{"compound": "monoclinic HfO2", "space_group": "P21/c", "system": "interstitial Rh, charge +2, spin 1/2, about Ci symmetry, nucleus: Hf with 7 O at 2.04 to 2.24 Å, 7.03 Å from the atom with the most spin, mean of 2 alike", "method": "PBEsol on HSE06 geometries", "remark": "hardly checked against measurements for such a metal; the isotropic part lacks core polarization", "isotropic ¹⁷⁷Hf hyperfine coupling a [MHz]": 3.36, "axial ¹⁷⁷Hf hyperfine coupling b (A∥ = a + 2b) [MHz]": 0.25}